Simulation summary

formula	space group	theory	result
CuAl(SO4)2	C2/m	HSE06 hybrid DFT	calculated lowest direct bandgap 5.01 eV; calculated electronic band gap E_g with SOC included 4.82 eV
Ba3CaP2N6	P-3m1	r2SCAN meta-GGA	calculated lowest direct bandgap 0.93 eV
Ba2CrF6	P21/c, monoclinic	HSE06 hybrid DFT	calculated lowest direct bandgap 4.44 eV
F3H4NOTi	Pma2, orthorhombic	HSE06 hybrid DFT	calculated lowest direct bandgap 4.57 eV; calculated electronic band gap E_g with SOC included 4.55 eV
Br2Cl4Cs2Re	I4/mmm, tetragonal	r2SCAN+rVV10	calculated lowest direct bandgap 2.02 eV; calculated electronic band gap E_g with SOC included 1.72 eV
Ba3CuO9Ru2	P21/m, monoclinic	HSE06 hybrid DFT	calculated lowest direct bandgap 2.68 eV
Mg3MnNi3O8	R-3m, rhombohedral	HSE06 hybrid DFT	calculated lowest direct bandgap 4.00 eV
Ra2HOAt	C2/m	HSE06 hybrid DFT	calculated lowest direct bandgap 3.77 eV; calculated electronic band gap E_g with SOC included 3.31 eV; calculated spin-orbit-corrected direct band-gap energy 3.31 eV
Cs2Np3O12Pa	P-1, triclinic	HSE06 hybrid DFT	calculated lowest direct bandgap 3.14 eV
CmBO3	Pnma, orthorhombic	HSE06 hybrid DFT	calculated lowest direct bandgap 5.83 eV; calculated electronic band gap E_g with SOC included 5.42 eV
HgMgTe2	C2/c, monoclinic	HSE06 hybrid DFT	calculated lowest direct bandgap 2.18 eV; calculated electronic band gap E_g with SOC included 1.81 eV; calculated spin-orbit-corrected direct band-gap energy 2.08 eV
Cr2GeMnSe6	R3, rhombohedral	HSE06 hybrid DFT	calculated lowest direct bandgap 0.93 eV
Cl4Fr2I2Pd	I4/mmm, tetragonal	HSE06 hybrid DFT	calculated lowest direct bandgap 1.77 eV; calculated electronic band gap E_g with SOC included 1.36 eV; calculated spin-orbit-corrected direct band-gap energy 1.61 eV
TlCrSn2Cl8	P-1	HSE06 hybrid DFT	calculated lowest direct bandgap 2.95 eV; calculated electronic band gap E_g with SOC included 2.84 eV
KVPS5	C2/m	HSE06 hybrid DFT	calculated lowest direct bandgap 1.49 eV
GeNa2NpTe4	P2/m, monoclinic	HSE06 hybrid DFT	calculated lowest direct bandgap 0.76 eV